ScHf3N4 in P-3m1, no. 164, (10-10) facet by the study of adsorption in HSE06+D4 (starting from r2SCAN's structures) => HSE06+D4 adsorption energy of hydrogen -1.11 eV, HSE06+D4 adsorption energy of nitrogen -0.69 eV, HSE06-D4 adsorption energy of H relative to that of N -0.42 eV
Y2Si3O3N4 in P21, no. 4 by r²SCAN => formation energy per atom -2.36 eV atom⁻¹
Ta5FeRu6 in Immm, no. 71 by r²SCAN => formation energy per atom -0.35 eV atom⁻¹
La4Pd3O10 in C2/m, no. 12 by r²SCAN => formation energy per atom -2.31 eV atom⁻¹
ordered CsSbTe0.5S1.5 in P-1, no. 2 by r2SCAN+rVV10 => G 10 GPa, Young's modulus 25 GPa
Ca2OS in R-3m by HSEsol => net magnetic moment μ 0.00 μB/atom
NiFeHfTi2Mo17S39 in P1, no. 1 by r²SCAN => crystal density 4.81 g/cm³, atomisation energy per atom 4.82 eV atom⁻¹, density of states at the Fermi level 0.17 per eV per atom
Pd16BeBi7 in P-1, no. 2 by r²SCAN => volume 18.1 Å^3/atom